gaseous SbCl3(NHMe2) (name: trichloro(dimethylamine)antimony) was studied in ωB97X-D3(BJ), where its Hirshfeld charge on Sb equals 0.45 e, its lowest Hirshfeld partial charge on any Cl atom equals -0.25 e, its most positive Hirshfeld charge on a single Cl atom equals -0.18 e and its Hirshfeld charge of the dimethylamine ligand equals 0.18 e. gaseous SbH(tBu)2 (name: bis(tert-butyl)hydridoantimony) was studied in ωB97X-D3(BJ), where its Hirshfeld charge on Sb equals 0.20 e, its Hirshfeld charge of the lone H atom attached to the central Sb atom equals -0.07 e and its Hirshfeld charge on each tert-butyl ligand equals -0.07 e.